First-principles data

compound; symmetry; method; remark; E_mix (ref. V4Al5 and Cr4Al5, both I4/mmm) [meV atom⁻¹]
V2Cr2Al5; Immm; GGA-PBEsol; doubtful: the cell and its end members may not have kept one structure; 5.589